Q: What does DD-RSH-CAM give for a neutral Al vacancy (site 1 of 6) in Al6P3As2Sb [Cm] (36-atom cell)?
A: The theoretical largest Eg near the Fermi energy is 0.616 eV, the theoretical occupied-unoccupied gap is 0.616 eV, the net spin magnetic moment per cell is 0.984 Bohr magnetons and the maximum atom-resolved spin moment is 0.105 Bohr magnetons.

Q: What does SOGGA give for substitutional aluminum on the germanium site (AlGe) (site 2 of 3) in trigonal ZrNi6Ge6 [P-31m] (on 1 of 18 sublattice sites) (remark: doubtful: it includes the strain energy of another functional's geometry)?
A: The substitutional energy is -0.45 eV.